First-principles data

crystal  space group  method  density [g/cm³]  cohesive energy [eV/atom]  states at Fermi level [per eV per atom]
YbAgAs (ytterbium silver arsenide)  P-62m, no. 189  r²SCAN  9.44  3.50  0.05